Simulation summary

Within DFT (r2SCAN), Y4Pd12Zn [Im-3m] is found to have a B$_0$ of 137 GPa.